Calculated properties

We ran rev-vdW-DF2//r2SCAN+rVV10 on the reaction Ru(EtCp)* + H2 → RuH(EtCp)* + H* (with that H on an atom that held the fragment) on methylated amorphous SiO2 (a model of SiOCH), with 2.8 Si-CH3 and 1.4 OH per nm², carrying the product of O-H* + Ru(EtCp)2 → O-Ru(EtCp)* + EtCpH (1.45 nm² surface unit cell) (remark: not checked against measurements; one patch of a glass that a learned potential made; the precursor's own reaction is doubtful; the slab may have a lower form) and found that its activation barrier (from the adsorbed state) is 0.98 eV, its transition-state energy (relative to the separated reactants) is 0.55 eV and its reaction energy (from the separated reactants to the adsorbed products) is 0.50 eV.
We ran RPBE//r2SCAN+rVV10 on the reaction N-H* + SiH2(NHtBu)2 → N-SiH2(NHtBu)* + tBuNH2 (first ligand exchange) on β-Si₃N₄(0001) surface with 6.0 NH₂/nm² and 6.0 NH/nm² (surface cell area 1.50 nm²) (remark: r2SCAN+rVV10 missed its lab check on barriers) and found that its activation barrier (from the adsorbed state) is 1.76 eV, its transition-state energy (relative to the separated reactants) is 2.08 eV, its reverse barrier (from the adsorbed products) is 1.90 eV and its overall barrier (largest rise from any state to a later one, desorption included) is 2.08 eV.